Computed values

When cleavage on the (101) plane of IrO2 in P42/mnm (rutile-type structure, cut between atomic planes 0.99 Å apart, with O outermost on both sides) is calculated with PBEsol on rescaled r2SCAN geometries (remark: not checked against measurements), the relaxed W_sep (1×1 cell, total for the two surfaces) is 3.86 J/m^2, the rigid decohesion energy (sum over both surfaces, no relaxation) is 4.51 J/m^2 and the rigid-block cohesive strength estimated at the separation of maximum traction in r2SCAN is 47.4 GPa. We ran RPBE on rescaled r2SCAN geometries on (111) cleavage through a layer of substitutional Sn on Cu sites in cubic copper (Cu) in Fm-3m (2.01 Sn per nm² or 1 per 9 primitive cells of the plane, neutral cell, cut between atomic planes 2.06 Å apart) (remark: not checked against measurements) and found that its energy per unit cross-sectional area to cleave into two relaxed surfaces is 1.861 J/m^2. We ran PBEsol on rescaled r2SCAN geometries on (111) cleavage through a layer of substitutional In on Ir sites in cubic iridium (Ir) in Fm-3m (3.91 In per nm² or 1 per 4 primitive cells of the plane, neutral cell, cut between atomic planes 2.22 Å apart) (remark: not checked against measurements) and found that its energy per unit cross-sectional area to cleave into two relaxed surfaces is 4.30 J/m^2. We ran PBEsol on rescaled r2SCAN geometries on cleavage fracture on (10-10) planes in hexagonal hafnium (Hf) in P6_3/mmc (cut between atomic planes 1.84 Å apart) (remark: not checked against measurements; may be of another magnetic state) and found that its relaxed W_sep (1×1 cell, total for the two surfaces) is 4.08 J/m^2, its rigid decohesion energy (sum over both surfaces, no relaxation) is 4.15 J/m^2 and its rigid-block cohesive strength estimated at the separation of maximum traction in r2SCAN is 20.5 GPa. When cleavage fracture on (110) planes in orthorhombic hafnium disilicide (HfSi2) in Cmcm (C49 structure, axes c < a < b, cut between atomic planes 0.70 Å apart, with Si outermost on both sides, reconstructed in a cell of 3.64 × 15.05 Å) is calculated with PBEsol on rescaled r2SCAN geometries (remark: not checked against measurements; may be of another magnetic state; may depend on the slab's thickness; the slab may have begun to change phase, so it may depend on the thickness), the relaxed work of separation W_sep for the lowest-energy structure found with r2SCAN (both surfaces combined) is 4.07 J/m^2. We ran DFT (r2SCAN) on cleavage fracture on (110) planes in cubic barium stannate (BaSnO3) in Pm-3m (cubic perovskite structure, with a stepped cut in a cell of 5.84 × 8.27 Å) (remark: not checked against measurements; may depend on the slab's thickness) and found that its relaxed work of separation W_sep for the lowest-energy structure found with r2SCAN (both surfaces combined) is 2.83 J/m^2. We ran r2SCAN+rVV10 on r2SCAN geometries on cleavage on the (11-20) plane of Sc in P63/mmc (cut between atomic planes 1.67 Å apart) (remark: not checked against measurements) and found that its relaxed W_sep (1×1 cell, total for the two surfaces) is 2.95 J/m^2, its rigid decohesion energy (sum over both surfaces, no relaxation) is 3.04 J/m^2 and its rigid-block cohesive strength estimated at the separation of maximum traction in r2SCAN is 12.6 GPa. We ran RPBE on rescaled r2SCAN geometries on cleavage fracture on (101) planes in tetragonal zirconium trialuminide (ZrAl3) in I4/mmm (D023 structure, with a stepped cut in a cell of 8.00 × 9.06 Å at 77°) (remark: not checked against measurements) and found that its relaxed work of separation W_sep for the lowest-energy structure found with r2SCAN (both surfaces combined) is 3.12 J/m^2.